First-principles data

According to DFT-PBE, YRuBi (space group F-43m) has a calculated density of 8.972 g/cm^3, a mean NN distance of 2.884 Å, a unit cell dimension a of 6.660 Å and a mean bond length between the Ru site and its 8 nearest neighbours of 2.884 Å.
According to HSEsol, cubic AgTaO3 has a calculated lowest direct band-gap energy E_dir of 3.569 eV.
According to DFT-PBEsol, ZrTiV2O8 (space group C222) (-1% strain applied along the [100] axis) has a calculated band-gap energy of 0.0 eV.
At the DFT-PBEsol level, Li2SrTaNbS7 (space group Cmmm) shows a cell volume per atom of 20 Å³/atom.
At the DFT-PBEsol level, Hf2ZrSnO8 (space group Pm) shows a calculated density of 8.346 g/cm^3, a mean NN distance of 2.049 Å, a unit cell dimension a of 5.417 Å, a b lattice parameter of 3.449 Å, a c-axis lattice parameter of 7.589 Å and an interaxial angle β in the conventional cell of 102.8 degrees.
According to GFN1-xTB (tight binding), GaAl2As3 (space group P3m1) (+1.2% biaxial strain parallel to (0001)) has a cell volume per atom of 23 Å³/atom.
According to SevenNet-l3i5 (machine-learned potential), NaAlSiO4 (space group P63) (remark: without LO-TO splitting) has a highest phonon wavenumber at q = 0 (without LO–TO splitting) of 1103 1/cm.
At the optB88-vdW level, SrBa2F6 (space group P-3m1) (+1.12% shear strain between [0001] and [11-20]) shows an effective mass of electrons of 0.48 mₑ.
At the rev-vdW-DF2 level, GePbCSn (space group P3m1) (at 4 GPa) shows a DOS near EF (about ±0.2 eV) of 0.289 states/eV per atom.
At the DFT-r2SCAN level, Si2GeN4 (space group P1) (+1% uniaxial strain along [010]) shows a cell volume per atom of 11 Å³/atom.
According to PBE+D3(BJ), PtSeTe (space group P3m1) (uniaxial ε_[1-100] = +2%, ε⊥ = 0) has a DOS near EF (about ±0.2 eV) of 0.338 states/eV per atom, an average Fermi velocity of 5.321 10⁵ m/s, an energy relative to the unstrained structure of 4.502 meV/atom and a longitudinal stress in uniaxial tension (+) or compression (−) of 3.316 GPa.
At the DFT (LDA) level, simple cubic Si shows a highest zone-center phonon frequency of the computed cell of 258.8 1/cm.
At the PBE+D3(BJ) level, CdHgZn2Te4 (space group Cm) (+1% strain applied along the [010] axis) shows an orientationally averaged effective hole mass (harmonic average) of 0.105 mₑ.
According to DFT-PBE, CaSc2SnO6 (space group R-3) has a stiffness matrix element C13 of 59.90 GPa, a stiffness matrix element C33 of 208.0 GPa, a stiffness matrix element C44 of 53.95 GPa, a Hill-averaged Poisson ratio of 0.270, a longitudinal wave speed cL in a polycrystal of 7.105 km/s and a polycrystalline transverse sound velocity of 3.989 km/s.
At the PET-OMat-S (machine-learned potential) level, Sn2CSi5 (space group Cmm2) (at 1 GPa) shows a cell volume per atom of 20 Å³/atom.
According to DFT-PBEsol, Li8TiO6 (space group P63cm) has a cell volume per atom of 9 Å³/atom.